Simulation summary

adsorbed Ti(CH3CH(CH3)OH)(NH2) on the nitrogen/titanium-terminated (100) surface of TiN | rev-vdW-DF2 (remark: some starts fell apart, so it may be short-lived) | shortest bond from adsorbate Ti to surface N: 1.91 Å | shortest bond from adsorbate Ti to surface Ti: 2.75 Å | shortest bond from adsorbate N to surface Ti: 2.26 Å | longest C-C bond length within the adsorbate: 1.52 Å | Ti-O bond length within the adsorbate: 2.16 Å | C-O bond length within the adsorbate: 1.48 Å